Relaxed structures from a DFT study of Ga on Hf's site next to Ta on Hf's site in HfZrO4 (Pc); polar orthorhombic phase, Hf and Zr in alternate (001) planes

They can include metastable forms, forms that only their symmetry keeps from distorting, and reference structures, such as a clean host or a free molecule. Many lattices were held, and may come from another functional. Learned potentials proposed many of the starting structures, and made any amorphous part.

A supercell with the defect (1 Ga, 22 Hf, 96 O, 1 Ta and 24 Zr atoms, charge -1, net moment 1 μB), relaxed in HSE06:
144
Lattice="-5.2731 -10.1022 5.0861 -5.25 5.0511 -10.1482 5.2808 -5.0511 -10.1641" pbc="T T T"
Zr -0.11 -1.115 -17.842
O -1.401 -4.868 -16.488
O -1.377 0.191 -16.536
O -0.71 -2.196 -16.003
Hf -2.417 -1.166 -15.252
Hf -2.432 -6.221 -15.216
Hf 0.191 -3.852 -15.24
Ga -4.964 -8.788 -15.097
O -3.801 -5.219 -13.959
O -1.166 -4.863 -13.962
O -3.799 -0.182 -13.969
O -1.171 0.177 -13.991
O 0.708 -2.855 -13.453
O -1.914 -2.178 -13.454
O -4.529 -7.904 -13.392
O -1.906 -7.228 -13.43
O -4.545 -2.869 -13.427
Zr -2.759 -8.912 -12.671
Zr -5.399 -6.238 -12.665
Zr -0.136 -6.237 -12.683
Zr -2.766 -3.856 -12.684
Zr 2.479 -3.881 -12.687
Zr -0.138 -1.179 -12.695
Zr -2.787 1.192 -12.695
O 3.66 -5.106 -11.555
O -4.033 -10.283 -11.399
O -1.398 -9.928 -11.396
O -4.041 -5.224 -11.397
O 1.155 -5.215 -11.402
O -1.43 -4.875 -11.405
O -4.034 -0.17 -11.409
O -1.409 0.184 -11.423
O -3.346 -7.899 -10.867
O -0.729 -7.263 -10.877
O 1.9 -2.856 -10.887
O -3.353 -2.841 -10.882
O -5.977 -2.201 -10.858
O -0.726 -2.206 -10.903
O -3.367 2.236 -10.902
O -5.97 -7.241 -10.849
Hf 0.175 -3.877 -10.153
Hf -2.442 -1.173 -10.155
Hf -2.432 -11.286 -10.136
Hf -5.063 -8.92 -10.145
Hf 0.195 -8.922 -10.138
Hf -2.443 -6.229 -10.139
Ta 2.833 -6.228 -10.149
Hf -5.082 -3.878 -10.132
Hf -5.078 1.176 -10.144
O 4.119 -4.783 -9.002
O -3.806 -10.273 -8.883
O -1.166 -9.942 -8.868
O 1.447 -5.26 -8.882
O -3.812 -5.226 -8.875
O -6.443 -4.878 -8.869
O -1.183 -4.88 -8.882
O -3.813 -0.174 -8.885
O -6.449 0.195 -8.873
O -1.18 0.173 -8.903
O -1.914 -7.245 -8.35
O 3.341 -7.164 -8.399
O 0.724 -2.873 -8.37
O -1.911 -2.19 -8.374
O -4.551 2.203 -8.368
O -1.92 -12.293 -8.35
O -4.545 -7.923 -8.339
O 0.723 -7.921 -8.348
O -7.18 -7.238 -8.344
O -4.549 -2.863 -8.347
O -7.19 -2.18 -8.332
Zr 2.507 -3.876 -7.66
Zr -0.143 -11.337 -7.567
Zr -2.768 -8.931 -7.593
Zr 2.489 -8.9 -7.614
Zr -5.422 -6.244 -7.592
Zr -0.143 -6.235 -7.605
Zr -8.091 -3.852 -7.551
Zr -2.78 -3.86 -7.6
Zr -5.419 -1.186 -7.597
Zr -0.14 -1.19 -7.624
Zr -2.785 1.193 -7.606
O -1.408 0.175 -6.353
O -4.049 -10.282 -6.333
O 1.222 -10.262 -6.337
O -1.41 -9.973 -6.313
O -4.052 -5.227 -6.321
O 1.231 -5.224 -6.339
O -9.418 -5.133 -6.26
O -6.708 -4.882 -6.315
O -1.413 -4.878 -6.33
O -4.053 -0.167 -6.333
O -0.724 -12.413 -5.796
O -3.346 -7.905 -5.796
O 1.912 -7.89 -5.813
O -5.993 -7.251 -5.787
O -0.724 -7.268 -5.807
O 1.926 -2.854 -5.809
O -8.62 -2.81 -5.781
O -3.357 -2.842 -5.813
O -5.983 -2.202 -5.796
O -0.719 -2.209 -5.837
O -3.346 2.197 -5.797
Hf -2.426 -11.331 -5.055
Hf -5.08 -8.923 -5.072
Hf 0.186 -8.926 -5.066
Hf -2.445 -6.226 -5.06
Hf -5.08 -3.868 -5.057
Hf 0.195 -3.861 -5.069
Hf -2.438 -1.175 -5.071
Hf -7.746 -6.207 -5.046
O -3.819 -10.288 -3.815
O -1.178 -9.927 -3.804
O -9.054 -5.223 -3.756
O -3.813 -5.226 -3.797
O -6.443 -4.871 -3.794
O -1.175 -4.895 -3.815
O -3.819 -0.182 -3.809
O -1.178 0.183 -3.834
O -4.557 -7.923 -3.275
O -7.19 -7.234 -3.271
O -1.922 -7.245 -3.277
O -4.558 -2.863 -3.286
O 0.705 -2.868 -3.282
O -1.909 -2.22 -3.341
O -1.936 -12.252 -3.24
Zr -2.783 -8.928 -2.536
Zr -5.415 -6.238 -2.52
Zr -0.153 -6.241 -2.528
Zr -2.774 -3.845 -2.52
Zr -0.163 -1.158 -2.487
O -1.425 -4.895 -1.255
O -4.047 -10.288 -1.248
O -1.423 -9.916 -1.243
O -4.056 -5.223 -1.236
O -3.378 -2.817 -0.758
O -3.36 -7.898 -0.739
O -5.995 -7.264 -0.728
O -0.761 -2.252 -0.733
Hf -2.457 -11.28 0.019
Hf -5.086 -8.932 0.004
Hf -2.465 -6.236 0.018
O -3.827 -10.284 1.299
O -3.812 -5.213 1.281
O -4.557 -7.901 1.763
